First-principles data

C4H6O3S2 [P21/c] by r²SCAN+rVV10 => effective electron mass in the a direction 6.1 m_e
C₈H₉NO₆ [#7] by r²SCAN+rVV10 => effective electron mass in the b direction 1.4 m_e, effective electron mass in the a direction 3.4 m_e, effective mass of electrons along the ab-plane normal 27 m_e
Ba₃Mo₂O₈ [#5] by r²SCAN+U => effective electron mass in the b direction 4.1 m_e, effective electron mass at 21° to the c direction 5.8 m_e, CB effective mass me* at 21° from the a* direction 39 m_e
Eu₄OI₆ [#186] by r²SCAN+rVV10 => effective mass of electrons in the (001) plane 1.6 m_e, electron effective mass me* along the c direction 1.1 m_e
Li₃CrCl₆ [#148] by r²SCAN+U => effective mass of electrons in the (001) plane 7.3 m_e, electron effective mass me* along the c direction 12 m_e
C₁₃H₂₄ClNO [#2] by r²SCAN+rVV10 => electron mass 7° off the a-axis 12 m_e, electron effective mass at 17° from [11̄1̄] 37 m_e, electron effective mass at 2° from [011̄] 44 m_e
AuSnPSe₃ [#2] by r²SCAN+rVV10 => electron effective mass at 2° from [011̄] 0.49 m_e, electron effective mass at 17° from [111] 1.3 m_e, electron effective mass at 9° from [11̄0] 1.3 m_e
(NH₄)₂SnP₄O₁₃ [#2] by r²SCAN+rVV10 => electron mass 15° off the a-axis 0.63 m_e, electron effective mass at 15° from [11̄0] 0.81 m_e, electron effective mass along a direction 12° from the reciprocal axis c* 1.2 m_e
TiP₂O₆F₂ [#147] by r²SCAN+rVV10 => effective mass of electrons in the (001) plane 2.8 m_e
TlCu₃Se₂ [#12] by DFT (r2SCAN) => CB effective mass me* at 13° from the a* direction 0.27 m_e, effective electron mass in the b direction 0.32 m_e, effective electron mass at 13° to the c direction 0.65 m_e
Na₃NpZr₂N₆ [#12] by DFT (r2SCAN) => effective electron mass at 19° to the c direction 9.8 m_e, CB effective mass me* at 19° from the a* direction 19 m_e, effective electron mass in the b direction 21 m_e
TlAg₂GaS₄ [#82] by DFT (r2SCAN) => effective mass of electrons in the (001) plane 0.13 m_e, electron effective mass me* along the c direction 0.12 m_e
BiAlO3 [R-3c] by DFT (r2SCAN) => effective mass of electrons in the (001) plane 0.57 m_e, electron effective mass me* along the c direction 0.32 m_e
Na3LaNd2Se6 [C2/m] by r²SCAN+rVV10 => effective electron mass in the b direction 0.49 m_e, electron mass 3° off the a-axis 0.50 m_e, electron effective mass along a direction 3° from the reciprocal axis c* 0.60 m_e
CsPuVI₆ [#149] by r²SCAN+U+rVV10 => effective mass of electrons in the (001) plane 49 m_e
Cu₅Mn₂O₂(PO₄)₄ [#5] by r²SCAN+U => effective electron mass in the b direction 4.2 m_e
C₁₂H₁₁ClN₂O₈ [#15] by r²SCAN+rVV10 => electron effective mass at 2° from [101̄] 2.0 m_e, electron effective mass at 13° from [101] 4.4 m_e, effective electron mass in the b direction 5.7 m_e
C₁₂H₁₉N₃O₅ [#5] by r²SCAN+rVV10 => electron mass 4° off the a-axis 23 m_e, effective electron mass in the b direction 41 m_e
In₂Sn₂Se₅ [#12] by r²SCAN+rVV10 => electron effective mass at 11° from [101̄] 0.23 m_e, effective electron mass in the b direction 0.37 m_e, electron effective mass at 8° from [101] 0.61 m_e
K3Nb(O2)4 [I-42m] by DFT (r2SCAN) => effective mass of electrons in the (001) plane 2.7 m_e, electron effective mass me* along the c direction 5.5 m_e
Au2GeTe2 [P21/c] by r²SCAN+rVV10 => electron effective mass along a direction 16° from the reciprocal axis c* 0.34 m_e, effective electron mass in the b direction 0.52 m_e, electron mass 16° off the a-axis 0.65 m_e
Li₇Nb₈O₂₄ [#1] by DFT (r2SCAN) => electron effective mass at 6° from [110] 14 m_e, electron mass 29° off the a-axis 21 m_e
ZnCoMnF6 [P-31c] by r²SCAN+U => effective mass of electrons in the (001) plane 0.54 m_e, electron effective mass me* along the c direction 0.61 m_e
Ag3NiF6 [P21/c] by r²SCAN+U => effective electron mass in the b direction 1.0 m_e, effective electron mass in the a direction 4.4 m_e